Computed values

crystal & space group & theory & result & experiment \\
\hline
bcc Nb & - & GFN1-xTB (tight binding) & Hill shear modulus 36.04 GPa; VRH Young's modulus 96.42 GPa; elastic stiffness constant C11 140.9 GPa; elastic stiffness constant C12 78.17 GPa; elastic stiffness constant C44 39.54 GPa; Poisson's ratio ν_H in the Hill approximation 0.338 & shear modulus = 37.5 GPa (bcc), Young's modulus = 105 GPa (bcc), C11 = 236 GPa (bcc, single crystal), C12 = 134.5 GPa (bcc), C44 = 29 GPa (bcc), Poisson's ratio = 0.399 (bcc) \\
CoCu3 & R-3m & EAM (force field) & Hill shear modulus 53.77 GPa; VRH Young's modulus 142.3 GPa; elastic stiffness constant C11 233.9 GPa; elastic stiffness constant C12 99.93 GPa; elastic stiffness constant C13 75.82 GPa; elastic stiffness constant C33 239.0 GPa & - \\
Sn3Si & P-4m2 & GGA-PBEsol & Hill shear modulus 26.84 GPa; VRH Young's modulus 68.27 GPa; elastic stiffness constant C11 88.37 GPa; elastic stiffness constant C12 24.44 GPa; elastic stiffness constant C13 36.48 GPa; elastic stiffness constant C33 77.24 GPa & - \\
cubic perovskite CdF3K & - & r²SCAN & Hill shear modulus 24.01 GPa; VRH Young's modulus 64.29 GPa; elastic stiffness constant C11 131.8 GPa; elastic stiffness constant C12 33.79 GPa; elastic stiffness constant C44 14.23 GPa & - \\
MgSnO3 & Pm-3m & CHGNet 0.3.0 (machine-learned potential) & Hill shear modulus 51.48 GPa; VRH Young's modulus 142.2 GPa; elastic stiffness constant C11 311.0 GPa; elastic stiffness constant C12 142.0 GPa; elastic stiffness constant C44 36.53 GPa; Poisson's ratio ν_H in the Hill approximation 0.381 & - \\
InSi2VO8 & I-4m2 & PET-MAD-S 1.6 (machine-learned potential) & Hill shear modulus 85.29 GPa; VRH Young's modulus 226.4 GPa; elastic stiffness constant C11 377.4 GPa; elastic stiffness constant C12 94.14 GPa; elastic stiffness constant C13 147.4 GPa; elastic stiffness constant C33 450.6 GPa & - \\
Ge6PbSi5 & P3m1 & PET-MAD-S 1.6 (machine-learned potential) & Hill shear modulus 38.70 GPa; VRH Young's modulus 97.98 GPa; elastic stiffness constant C11 124.6 GPa; elastic stiffness constant C12 44.58 GPa; elastic stiffness constant C13 35.88 GPa; elastic stiffness constant C33 146.4 GPa & - \\
WZ InP & - & PBE+D3(BJ) & Hill shear modulus 30.49 GPa; VRH Young's modulus 79.05 GPa; elastic stiffness constant C11 108.7 GPa; elastic stiffness constant C12 47.98 GPa; elastic stiffness constant C13 35.42 GPa & InP (F-43m): shear modulus = 34 GPa, Young's modulus = 86 GPa \\
CMn6SeZn2 & P4/mmm & MACE-MPA-0 (machine-learned potential) & Hill shear modulus 35.52 GPa; VRH Young's modulus 94.87 GPa; elastic stiffness constant C11 244.1 GPa; elastic stiffness constant C12 15.04 GPa; elastic stiffness constant C13 31.17 GPa; elastic stiffness constant C33 221.4 GPa & - \\
C7Ge5 & P3m1 & GFN1-xTB (tight binding) & Hill shear modulus 42.06 GPa; VRH Young's modulus 108.5 GPa; elastic stiffness constant C11 291.2 GPa; elastic stiffness constant C12 111.5 GPa; elastic stiffness constant C13 13.33 GPa; elastic stiffness constant C33 87.19 GPa & - \\
Hg2ZnTe3 & P3m1 & Stillinger-Weber (force field) & Hill shear modulus 16.13 GPa; VRH Young's modulus 43.37 GPa; elastic stiffness constant C11 73.79 GPa; elastic stiffness constant C12 36.83 GPa; elastic stiffness constant C13 32.27 GPa; elastic stiffness constant C33 67.97 GPa & - \\
Ba4OSe3 & Pm-3m & GGA-PBEsol & Hill shear modulus 25.29 GPa; VRH Young's modulus 63.49 GPa; elastic stiffness constant C11 98.86 GPa; elastic stiffness constant C12 15.36 GPa; elastic stiffness constant C44 17.87 GPa & - \\